Computed values

formation of Si(GeH3)3(ONH2) and H2 from NH2OH and SiH(GeH3)3 in aqueous solution, 1 M undissociated species in pure water, implicit solvent only
functional: LC-ωPBE-D3(BJ)/SMD//B3LYP-D4
remark: checked against only a few measurements
ΔG of reaction (25 °C): -26.7 kJ/mol